1. additional potassium atom in the amorphous ZnSnO3 matrix, charge +1, mean over cells: r2SCAN (remark: a learned potential made the glass) Bader charge of K (at the transition state of migration) 0.78 e, net spin moment (at the transition state of migration) 0.0 μB, distance from K to its nearest atom (at the transition state of migration) 2.26 Å, strain energy of the glass (at the transition state of migration) 2.66 eV